Computed values

| compound | symmetry | case | theory | result |
|---|---|---|---|---|
| cubic AgNi$_{3}$N | Pm-3m | - | HSE06 | atomic volume 11 Å3/atom |
| orthorhombic Al$_{2}$Ag$_{3}$Ca | Cmmm | - | PET-OMAD-S (machine-learned potential) | formation energy from the elements -0.3 eV atom⁻¹ |
| triclinic Bi$_{4}$MgO$_{8}$ | P-1 | (001) plane strained biaxially by +2% | HISS | atomic volume 15 Å3/atom |
| monoclinic MoWTaTi | Pm | - | r2SCAN | lattice constant a 2.806 Å; lattice parameter b 4.530 Å; c-axis lattice parameter 5.255 Å; density ρ 12.89 g/cc; ⟨d$_{NN}$⟩ 2.720 Å; cell angle beta (conventional cell) 101.2 ° |